DFT results

At the r2SCAN meta-GGA level, a neutral vacancy on the C sublattice in Hf3ZrC4 in Pm-3m shows a change of the net moment by a vacancy of 0.00 μB.

According to r2SCAN meta-GGA, a (111)-oriented Fe3Pd5 surface in Cmmm has a surface energy of 1.78 J/m2.

According to r2SCAN meta-GGA, Zr5CN4 in R-3m has a volume of 12.3 Å³/atom.

According to r2SCAN meta-GGA, K2SnCl6 in P21/c has a density of 2.65 g/cm³, an energy above competing phases of -106 meV/atom and a cohesive energy of 3.14 eV/atom. When K2SnCl6 (Fm-3m) is measured, the density is 2.7 g/cm³ (specific gravity).